When Fe2CeGeC (space group Cmcm, orthorhombic) is calculated with DFT (r2SCAN), the bulk modulus K is 128 GPa.

When In2SiO5 (space group Pnnm, orthorhombic) is calculated with PBE0, the high-frequency dielectric constant ε∞ is 2.99, the frequency of the lowest-lying optic mode at the zone centre is 69 cm^-1 and the ω_max(Γ) with LO–TO splitting is 1004 cm^-1.

We ran r2SCAN+D4 on NbTe5 (space group Cmcm) and found that its total magnetic moment per atom is 0.00 Bohr magnetons per atom.

We ran HSE06 with independent particles, at long wavelengths on kesterite ZnCu2SiTe4 and found that its static-limit birefringence Δn(0) at the HSE06 independent-particle level is 0.006 and its n(0) (HSE06, IPA) is 2.96.